compound  theory  remark  result
melt-quenched amorphous Te59Sb41  r2SCAN+rVV10  a learned potential made the glass; this method failed its lab check; its conductivities tend to be low  κAF at 600 K 0.162 W/mK
Zr0.75Ba0.25O1.43N0.214 glass  r2SCAN+rVV10  a learned potential made the glass; this method failed its lab check; its conductivities tend to be low  κAF at 100 K 0.395 W/mK; κAF at 150 K 0.537 W/mK; κAF at 200 K 0.636 W/mK; κAF at 250 K 0.704 W/mK; κAF at 400 K 0.809 W/mK; κAF at 500 K 0.840 W/mK
melt-quenched amorphous Al2O3-TiO2 (molar ratio 55:45)  r2SCAN+rVV10  a learned potential made the glass; this method failed its lab check; its conductivities tend to be low  κAF at 100 K 0.547 W/mK; κAF at 150 K 0.862 W/mK; κAF at 200 K 1.10 W/mK; κAF at 250 K 1.28 W/mK; κAF at 400 K 1.58 W/mK; κAF at 500 K 1.68 W/mK
melt-quenched amorphous Te71Ge16Ag13  r2SCAN+rVV10  a learned potential made the glass; this method failed its lab check; its conductivities tend to be low  κAF at 600 K 0.153 W/mK
amorphous Ti40Nb11Bi8Te41 oxide  r2SCAN+rVV10  a learned potential made the glass; this method failed its lab check; its conductivities tend to be low  κAF at 600 K 0.789 W/mK
melt-quenched amorphous Hf0.74Si0.26O1.69N0.21  r2SCAN+rVV10  a learned potential made the glass; this method failed its lab check; its conductivities tend to be low  κAF at 100 K 0.342 W/mK; κAF at 150 K 0.464 W/mK; κAF at 200 K 0.559 W/mK; κAF at 250 K 0.630 W/mK; κAF at 400 K 0.752 W/mK; κAF at 500 K 0.792 W/mK
melt-quenched amorphous Ta2O5-Bi2O3-Al2O3-Nb2O5 (molar ratio 50:30:12:8)  r2SCAN+rVV10  a learned potential made the glass; this method failed its lab check; its conductivities tend to be low  κAF at 100 K 0.312 W/mK; κAF at 150 K 0.421 W/mK; κAF at 200 K 0.502 W/mK; κAF at 250 K 0.562 W/mK; κAF at 400 K 0.663 W/mK; κAF at 500 K 0.696 W/mK
melt-quenched amorphous SnO2-Ga2O3-In2O3-ZnO (molar ratio 71.8:10.6:7.1:10.6)  r2SCAN+rVV10  a learned potential made the glass; this method failed its lab check; its conductivities tend to be low  κAF at 600 K 0.944 W/mK
amorphous Bi46Ga40Te14 oxide  r2SCAN+rVV10  a learned potential made the glass; this method failed its lab check; its conductivities tend to be low  κAF at 600 K 0.544 W/mK
amorphous Hf54Ti24Zr22 oxide  r2SCAN+rVV10  a learned potential made the glass; this method failed its lab check; its conductivities tend to be low  κAF at 100 K 0.405 W/mK; κAF at 150 K 0.586 W/mK; κAF at 200 K 0.725 W/mK; κAF at 250 K 0.828 W/mK; κAF at 400 K 0.994 W/mK; κAF at 500 K 1.05 W/mK
melt-quenched amorphous La2O3-Nb2O5 (molar ratio 63:37)  r2SCAN+rVV10  a learned potential made the glass; this method failed its lab check; its conductivities tend to be low  κAF at 100 K 0.388 W/mK; κAF at 150 K 0.513 W/mK; κAF at 200 K 0.601 W/mK; κAF at 250 K 0.663 W/mK; κAF at 400 K 0.760 W/mK; κAF at 500 K 0.790 W/mK
melt-quenched amorphous ZrO2-Nb2O5-TiO2 (molar ratio 60.6:21.2:18.2)  r2SCAN+rVV10  a learned potential made the glass; this method failed its lab check; its conductivities tend to be low  κAF at 100 K 0.465 W/mK; κAF at 150 K 0.665 W/mK; κAF at 200 K 0.808 W/mK; κAF at 250 K 0.910 W/mK; κAF at 400 K 1.07 W/mK; κAF at 500 K 1.13 W/mK
amorphous Si79Mg13Al8 oxide  r2SCAN+rVV10  a learned potential made the glass; this method failed its lab check; its conductivities tend to be low  κAF at 100 K 0.480 W/mK; κAF at 150 K 0.679 W/mK; κAF at 200 K 0.818 W/mK; κAF at 250 K 0.917 W/mK; κAF at 400 K 1.09 W/mK; κAF at 500 K 1.16 W/mK
melt-quenched amorphous Se54Sb26Ge20  r2SCAN+rVV10  a learned potential made the glass; this method failed its lab check; its conductivities tend to be low  κAF at 100 K 0.144 W/mK; κAF at 150 K 0.152 W/mK; κAF at 200 K 0.155 W/mK; κAF at 250 K 0.157 W/mK; κAF at 400 K 0.159 W/mK; κAF at 500 K 0.160 W/mK
melt-quenched amorphous Ge32Se31Te21Sb16  r2SCAN+rVV10  a learned potential made the glass; this method failed its lab check; its conductivities tend to be low  κAF at 100 K 0.156 W/mK; κAF at 150 K 0.164 W/mK; κAF at 200 K 0.168 W/mK; κAF at 250 K 0.169 W/mK; κAF at 400 K 0.171 W/mK; κAF at 500 K 0.171 W/mK
melt-quenched amorphous La2O3-Al2O3-TiO2-Nb2O5 (molar ratio 53.2:19.8:19.8:7.2)  r2SCAN+rVV10  a learned potential made the glass; this method failed its lab check; its conductivities tend to be low  κAF at 100 K 0.398 W/mK; κAF at 150 K 0.538 W/mK; κAF at 200 K 0.637 W/mK; κAF at 250 K 0.705 W/mK; κAF at 400 K 0.812 W/mK; κAF at 500 K 0.845 W/mK
melt-quenched amorphous In0.79Ga0.21O1.5  r2SCAN+rVV10  a learned potential made the glass; this method failed its lab check; its conductivities tend to be low  κAF at 100 K 0.456 W/mK; κAF at 150 K 0.598 W/mK; κAF at 200 K 0.696 W/mK; κAF at 250 K 0.763 W/mK; κAF at 400 K 0.863 W/mK; κAF at 500 K 0.892 W/mK
amorphous Zr74Hf20Si6 oxide  r2SCAN+rVV10  a learned potential made the glass; this method failed its lab check; its conductivities tend to be low  κAF at 600 K 1.10 W/mK
melt-quenched amorphous In2O3-Ga2O3-ZnO-SiO2 (molar ratio 43:13.3:26.6:17.2)  r2SCAN+rVV10  a learned potential made the glass; this method failed its lab check; its conductivities tend to be low  κAF at 600 K 0.816 W/mK
melt-quenched amorphous Se56Sb26Ge18  r2SCAN+rVV10  a learned potential made the glass; this method failed its lab check; its conductivities tend to be low  κAF at 100 K 0.142 W/mK; κAF at 150 K 0.150 W/mK; κAF at 200 K 0.153 W/mK; κAF at 250 K 0.155 W/mK; κAF at 400 K 0.157 W/mK; κAF at 500 K 0.158 W/mK
melt-quenched amorphous Si0.64Mg0.36O1.02N0.42  r2SCAN+rVV10  a learned potential made the glass; this method failed its lab check; its conductivities tend to be low  κAF at 100 K 0.494 W/mK; κAF at 150 K 0.741 W/mK; κAF at 200 K 0.916 W/mK; κAF at 250 K 1.04 W/mK; κAF at 400 K 1.25 W/mK; κAF at 500 K 1.33 W/mK
melt-quenched amorphous Se44Ge32S24  r2SCAN+rVV10  a learned potential made the glass; this method failed its lab check; its conductivities tend to be low  κAF at 600 K 0.162 W/mK
amorphous Sn64Mg29Ga7 oxide  r2SCAN+rVV10  a learned potential made the glass; this method failed its lab check; its conductivities tend to be low  κAF at 100 K 0.436 W/mK; κAF at 150 K 0.600 W/mK; κAF at 200 K 0.716 W/mK; κAF at 250 K 0.797 W/mK; κAF at 400 K 0.924 W/mK; κAF at 500 K 0.962 W/mK
melt-quenched amorphous Si0.91Y0.09O1.5N0.31  r2SCAN+rVV10  a learned potential made the glass; this method failed its lab check; its conductivities tend to be low  κAF at 100 K 0.419 W/mK; κAF at 150 K 0.603 W/mK; κAF at 200 K 0.735 W/mK; κAF at 250 K 0.832 W/mK; κAF at 400 K 1.01 W/mK; κAF at 500 K 1.07 W/mK